Within PBEsol, a lone Ru adatom on the Au-alloyed Cu(100) surface, with Au in 25% of top-layer sites (remark: the same calculation in r2SCAN+rVV10 missed its lab check on metal adatoms; the adatom is metastable, as it's lower once it enters or rearranges the surface; the added element's arrangement is assumed) is found to have an adsorption energy from the free atom (negative if bound) of -4.322 eV.